{"compound": "Nb2WCN2", "space_group": "P3m1", "system": "(11-20)-oriented surface, 4.4 Å thick film", "method": "GGA-PBE", "WF [eV]": 3.99}
{"compound": "FeNiB2 (iron nickel boride)", "system": "(010) slab, around 7 Å in thickness, indices relative to the ordered structure's axes, outermost Fe exchanged for Pd", "method": "r²SCAN", "remark": "doubtful", "WF [eV]": 4.90}
{"compound": "WMo6 intermetallic", "space_group": "R-3", "system": "(11-20)-oriented surface, 17.6 Å thick film", "method": "r²SCAN", "WF [eV]": 4.22}
{"compound": "dinickel silicide (Ni2Si)", "space_group": "Pnma", "system": "(001)-oriented surface, 3.5 Å thick film", "experiment": "Ni2Si (Pnma): work function 4.94 eV", "method": "GGA-PBEsol", "WF [eV]": 4.38}
{"compound": "tetrapalladium sulfide (Pd4S)", "space_group": "P-421c", "system": "(001)-oriented surface, 5.5 Å thick film", "method": "GGA-PBEsol", "WF [eV]": 5.16}
{"compound": "AuAg2 intermetallic", "space_group": "P-3m1", "system": "(0001)-oriented surface, 21.7 Å thick film", "method": "r²SCAN", "WF [eV]": 4.54}
{"compound": "Ag2Ni3Sn2 intermetallic", "space_group": "Cm", "system": "(010)-oriented surface, 10.0 Å thick film", "method": "GGA-PBEsol", "WF [eV]": 4.56}
{"compound": "MoCrSiGe", "space_group": "P21", "system": "(001) surface, 4.8 Å film", "method": "GGA-PBEsol", "WF [eV]": 4.47}
{"compound": "Al2CS", "space_group": "R3m", "system": "(11-20) surface, 5.1 Å film", "method": "GGA-PBE", "WF [eV]": 3.53}
{"compound": "hcp zinc metal", "space_group": "P63/mmc", "system": "(11-20)-oriented surface, 9.2 Å thick film", "experiment": "Zn (P63/mmc): work function 4.2 eV (photoelectric emission)", "method": "GGA-PBE", "WF [eV]": 4.20}
{"compound": "FeB-type HfSi", "space_group": "Pnma", "system": "(100) surface, 13.7 Å film", "method": "GGA-PBEsol", "WF [eV]": 2.82}
{"compound": "Th2Al", "space_group": "I4/mcm", "system": "(101) surface, 9.0 Å film", "method": "r2SCAN+SOC", "WF [eV]": 3.22}